* intermetallic MgSc2Al (space group Fm-3m), (110)-oriented surface, film 9.7 angstroms in thickness: PBE electronic density of states near the Fermi level (within about 0.2 eV) 0.956 states/eV per atom
* ordered CdS0.75Se0.25 (space group Cm), (010)-oriented surface, film 10.6 angstroms in thickness: PBE ionization potential 5.96 eV
* galena (lead(II) sulfide), (001)-oriented surface, film 14.8 angstroms in thickness: WC (remark: doubtful: it includes the strain energy of another functional's geometry) surface energy per unit area 0.26 J m-2
* Heusler Co2MnSi, (110)-oriented surface, film 7.8 angstroms in thickness: PBE E_vac − EF 4.62 eV
* AgPd3 (space group Pm-3m): MACE-MPA-0 (machine-learned potential) vt (polycrystal) 1.971 km/s, Debye temperature from elastic wave velocities 261.8 K
* WSeTe (space group P63mc), sheet, 3 layers: PBE+D3(BJ) calculated electronic band gap 0.27 eV
* ZnO (space group Imm2), N substituting for O, under -4.5% of biaxial strain in the (110) plane, 12.5% N: mBJ largest local spin magnetic moment μ_spin 0.495 Bohr magnetons
* intermetallic AgCuAu2Sn2 (space group Immm): PET-MAD-S 1.6 (machine-learned potential) frequency of the lowest Γ-point optical mode (negative values denote imaginary frequencies) 40.04 cm^-1
* α-sodium disulfide, (10-10)-oriented surface, film 11.1 angstroms in thickness: PBE ionization potential 3.77 eV
* Al2NAs (space group P3m1): LAK electronic density of states near the Fermi level (within about 0.4 eV) 0.076 states/eV per atom
* Hf2Ti3N5 (space group Immm), (001) surface, 22.9 Å film: PBEsol surface energy per unit area 3.16 J m-2
* VSiC2 (space group P3m1), (11-20) surface, 4.7 Å film: PET-MAD-S 1.6 (machine-learned potential) surface energy per unit area 2.36 J m-2
* cadmium telluride (CdTe): PET-MAD-S 1.6 (machine-learned potential) shear modulus (VRH average) 8.81 GPa, aggregate Young's modulus Y (VRH) 24.47 GPa, stiffness matrix element C11 42.73 GPa, stiffness matrix element C12 33.76 GPa, stiffness matrix element C44 13.80 GPa, polycrystalline Poisson's ratio ν (Hill average) 0.389; vs measured: shear modulus = 14 GPa (polycrystal, 298 K), Young's modulus = 37 GPa (zincblende), C11 = 53.5 GPa (cubic), C12 = 36.81 GPa (zincblende, 298 K), C44 = 20.4 GPa (cubic), Poisson's ratio = 0.41 (zincblende)
* HfB2, (11-20) film, about 8 Å thick: WC E_vac − EF 4.29 eV
* α-PbF2 (space group Pnma), (001) surface, 3.8 Å film: LDA (remark: doubtful: it includes the strain energy of another functional's geometry) surface energy per unit area 0.48 J m-2
* Ga2NP (space group P3m1): PET-OMAD-S (machine-learned potential) average volume per atom 15.5 Å³ per atom
* BiSbSeTe2, 2D slab: HSE06@PBE electron affinity (EA) 4.29 eV
* ordered Ge0.5Si0.5C (space group P3m1): PBE+D3(BJ) lattice parameter a 3.177 Å, c-axis lattice parameter 6.653 Å
* α-LiFeO2-type lithium indium oxide, neutral vacant lithium site, (001) biaxial strain ε = +1.2%, 32-atom cell, relative to the pure elements: MACE-MPA-0+D3(BJ) (machine-learned potential) formation energy 3.92 eV
* gallium(III) nitride (GaN), (10-10)-oriented surface, film 11.2 angstroms in thickness: vdW-DF-cx calculated electronic band gap 1.44 eV; vs measured: bulk GaN (wurtzite, P63mc): band gap = 3.42 eV
* thortveitite-type magnesium pyroarsenate, (110)-oriented surface, film 5.2 angstroms in thickness: r2SCAN (remark: doubtful: the cells may differ in a second way, such as a distortion that only some of them made, so their differences needn't come from the stated change) surface energy per unit area 0.69 J m-2
* Sb2Te3 (space group R-3m), sheet, 1 layer: PBE+D3 ionization potential 4.90 eV
* Y3C2I (space group P-3m1): MACE-MPA-0 (machine-learned potential) formation energy per atom -0.71 eV per atom
* strontium titanium niobium oxide (Sr2TiNbO6) (space group I4/m), potassium-for-strontium substitution, 1 in every 6 substituted: PET-OMat-S (machine-learned potential) substitutional energy 1.53 eV